First-principles data

compound & symmetry & theory & result \\
\hline
rhombohedral Mg$_4$Al$_3$O & R$\bar{3}$m & r2SCAN & modulus of rigidity (G) 35 GPa; Young modulus 91 GPa \\
MgMnB24C4 & Imm2 & HSE06 & calculated VBM–CBM gap 2.49 eV \\